Within r²SCAN, orthorhombic NbOsTe4 (niobium osmium telluride) [Pmn21, #31] (relaxed using the r2SCAN functional, a the shortest axis and c the longest) (remark: without dispersion, so weakly bound layers or chains may lie too far apart) is found to have an areal ballistic conductance for transport normal to the (111) plane of 0.190 ×10¹⁵ S/m². Within LAK, orthorhombic NbRuP (niobium ruthenium phosphide) [Pnma, #62] (geometry optimized at the r²SCAN level, axis convention b < a < c) is found to have an areal ballistic conductance for transport normal to the (111) plane of 0.194 ×10¹⁵ S/m². Within r2SCAN with spin–orbit coupling, tetragonal intermetallic LaGa6 [P4/nbm, #125] (at the r2SCAN equilibrium geometry) is found to have an areal ballistic conductance for transport normal to the (001) plane of 0.171 ×10¹⁵ S/m², an areal ballistic conductance for transport normal to the (100) plane of 0.275 ×10¹⁵ S/m², an areal ballistic conductance for transport normal to the (110) plane of 0.306 ×10¹⁵ S/m², an areal ballistic conductance for transport normal to the (101) plane of 0.248 ×10¹⁵ S/m² and an areal ballistic conductance for transport normal to the (111) plane of 0.280 ×10¹⁵ S/m². Within GGA-PBEsol, MgZn2-type ScRe2 (at the r2SCAN equilibrium geometry) is found to have an areal ballistic conductance for transport normal to the (0001) plane of 0.673 ×10¹⁵ S/m², an areal ballistic conductance for transport normal to the (10-10) plane of 0.543 ×10¹⁵ S/m², an areal ballistic conductance for transport normal to the (11-20) plane of 0.557 ×10¹⁵ S/m² and an areal ballistic conductance for transport normal to the (10-11) plane of 0.614 ×10¹⁵ S/m².